monoclinic CoTiZr in P21/m / DFT-r2SCAN / unscreened plasma energy of free electrons 2.34 eV / least unscreened plasma energy over polarisations 1.83 eV / lowest plasmon 16.23 eV / sunlight absorbed by an opaque piece 41 % / daylight through a 10 nm film 21 % / width of hyperbolic range 0.00 eV
trigonal VBaKCl6 in P-31c / r2SCAN+U+rVV10 / field gradient Vzz (K) 0.92 ×10²¹ V/m² / field gradient's asymmetry (K) 0.00 / quadrupole coupling size (K) 1.34 MHz / highest NQR line (K) 0.669 MHz / field gradient Vzz (Ba) 9.22 ×10²¹ V/m² / field gradient's asymmetry (Ba) 0.00
trigonal Ag2EuBaAs2 in P-3m1 / r2SCAN+rVV10 / site moments (Eu) 6.86 μB
tetragonal Ru5Zr2GeSi2 in P4/mbm / DFT-r2SCAN / absorption of a small sphere in water (400 to 700 nm) 8.4 μm²/μm³ / absorption of a small sphere in water (700 to 1350 nm) 2.8 μm²/μm³
NaCl-type erbium arsenide / DFT-r2SCAN / mean Bader charge (Er) 1.75 e / mean Bader charge (As) -1.75 e
monoclinic In5KTe8 in C2/m / r2SCAN+rVV10 / calculated least direct gap with spin-orbit coupling 0.65 eV
monoclinic PuCsCl4 in P21/c / r2SCAN+rVV10 / distance to the next valence band of its spin 0.00 eV / distance to the valence top of the other spin 2.23 eV
monoclinic PuNa3I6 in C2 / r2SCAN+U / other spins edge below the valence band top 0.40 eV / other spins edge above the conduction band bottom 1.76 eV
tetragonal Ir3Co in P4/mmm / DFT-r2SCAN (remark: metallic, and in good metals electrons carry most of the heat) / bulk over shear modulus 1.64 / longitudinal sound speed 5.44 km/s / transverse sound speed 3.15 km/s / mean sound speed 3.50 km/s / Debye temperature 438 K / minimum lattice thermal conductivity 1.2 W/(m K)
orthorhombic In2AuCuS4 in Fmm2 / DFT-r2SCAN / hole mass (along b) 1.2 m_e / hole mass (along c) 1.7 m_e / hole mass (along a) 6.2 m_e
monoclinic AlAg2F6 in P21/c / DFT-r2SCAN / spin polarisation of current -100 %
tetragonal Zn2EuSi2 in I4/mmm, Mössbauer hyperfine parameters of 151Eu / DFT-r2SCAN / isomer shift against EuF3 (Eu) -10.3 mm/s / quadrupole coupling (Eu) 5.56 mm/s / field gradient Vzz (Eu) 4.43 ×10²¹ V/m² / field gradient's asymmetry (Eu) 0.00
tetragonal Ga6InMg in P4/mmm / DFT-r2SCAN / unscreened plasma energy of free electrons 9.17 eV / least unscreened plasma energy over polarisations 8.78 eV / lowest plasmon 13.16 eV / plasmonic quality −ε1/ε2 at 633 nm 2.7 / sunlight absorbed by an opaque piece 9 % / daylight through a 10 nm film 10 %
monoclinic InNi2Mg8 in C2/m / DFT-r2SCAN / interband ε2 (3 eV) 7.6 / interband ε2 (5 eV) 1.9
orthorhombic Mo6WV in Cmmm / DFT-r2SCAN / elastic constant (C44) 161 GPa / elastic constant (C55) 101 GPa / elastic constant (C66) 102 GPa
monoclinic AuBa6P2N in P21/c / r2SCAN+rVV10 / mean Bader charge (Ba) 1.18 e / mean Bader charge (Au) -1.46 e / mean Bader charge (P) -1.89 e / mean Bader charge (N) -1.84 e